First-principles data

scalar-relativistic MP2 run on pair of neutral Ni and Ba atoms in vacuum, lowest state found, E(AB) − E(A) − E(B) (remark: not checked against measurements) finished: two-body interaction energy at 0.45 Å separation = 3122.7 eV, two-body interaction energy at 0.5 Å separation = 2227.7 eV, two-body interaction energy at 0.6 Å separation = 1219.0 eV, two-body interaction energy at 0.7 Å separation = 713.8 eV, two-body interaction energy at 0.8 Å separation = 423.2 eV, two-body interaction energy at 0.9 Å separation = 249.8 eV